Simulation summary

[r²SCAN+rVV10] film of Pm-3m Cu3Au(100) on P63/mmc nickel antimonide (10-11): work of separation = 2.81 J/m², shortest distance across = 2.29 Å, contact potential = 0.02 eV
[r2SCAN meta-GGA] amorphous hafnium oxide covered by Y3Nb (remark: a learned potential made the glass; this method failed a lab check: effective work function on HfO₂): effective work function = 3.195 eV
[r²SCAN+rVV10 with HSE06 band edges] P4/nmm thorium oxysulfide (001) on top of P21/m hafnium triselenide (001): valence offset (film less substrate) = -0.85 eV, conduction offset (film less substrate) = 0.17 eV
[r²SCAN+rVV10] film of I4/mcm Ir3Si(001) on Pcca BiGaO3(001): shortest distance across = 1.65 Å, interface dipole = -0.47 eV
[r²SCAN with HSE06 band edges] amorphous hafnium oxide covered by HfZr (remark: a learned potential made the glass; doubtful): hole barrier = 4.352 eV
[r²SCAN+rVV10 with HSE06 band edges] Pnma YF3(010) on Pnnm In4Te3(010): valence offset (film less substrate) = -6.23 eV, conduction offset (film less substrate) = 3.62 eV
[r2SCAN meta-GGA] InGaAs2(110)–platinum digermanide interface: interface energy = 0.51 J/m²
[r²SCAN+rVV10 with HSE06 band edges] Cmcm magnesium dititanate (001) contacted by I4/mcm pentatungsten trisilicide (101) (remark: this method failed a lab check: a barrier's change between two metals on one substrate): electron barrier = 0.66 eV, hole barrier = 3.79 eV
[HSE06 with spin–orbit coupling] In0.375Al0.1875Ga0.4375As/In0.3125Al0.6875As0.4375P0.5625 on In0.0625Ga0.9375As(001): electron barrier from the first layer into the second = 0.273 eV, hole barrier from the first layer into the second = 0.629 eV, calculated first layer's gap = 1.124 eV, calculated second layer's gap = 2.027 eV
[r²SCAN+rVV10 with HSE06 band edges] I-42d cadmium germanium arsenide (100) on top of F-43m beryllium selenide (100): valence offset (film less substrate) = 1.55 eV, conduction offset (film less substrate) = -1.33 eV
[r²SCAN+rVV10] film of P-3m1 calcium hydroxide (0001) on P63/mmc cobalt(0001) (remark: an idealized interface; this method failed its lab check): inverse interface capacitance with frozen ions = 0.8 m²/F, added equivalent oxide thickness with frozen ions = 0.3 Å
[r²SCAN+rVV10] film of Cm ScAl3N4(010) on P42/mnm molybdenum dioxide (101) (remark: this method missed its lab check): static permittivity of the film's bulk crystal along the normal = 9.08, electronic permittivity of the film's bulk crystal along the normal = 4.82
[dielectric-dependent PBE0] amorphous Mg0.8Ta0.2O1.3 on 4H-SiC (remark: a learned potential made the glass): calculated insulator gap = 6.138 eV
[r²SCAN with HSE06 band edges] zinc oxide (10-10)–lead interface (remark: this method failed its lab check): electron barrier = 0.00 eV, hole barrier = 2.50 eV
[r²SCAN+rVV10 with HSE06 band edges] P41212 MgAs4(103) contacted by P4/mmm NbRu(101) (remark: this method failed a lab check: a barrier's change between two metals on one substrate): electron barrier = 0.61 eV, hole barrier = 0.79 eV
[r²SCAN+rVV10 with dielectric-dependent hybrid r²SCAN band edges] F-43m gallium arsenide (110) on top of P-4m2 Si3Ge(112) [diamond structure (110)] (remark: not checked against measurements): valence offset (film less substrate) = -0.20 eV, conduction offset (film less substrate) = 0.35 eV